Simulation summary

## layered hexagonal (held flat) GaN with Be on 6.25% of the cation sites and compensating vacancies on 2.08% of the N sites, stress-free, one quasi-random Ga45Be3N47 cell
PBEsol results
remark: the same calculation in HSE06 missed its lab check
computed band gap (counting any defect levels): 0.5 eV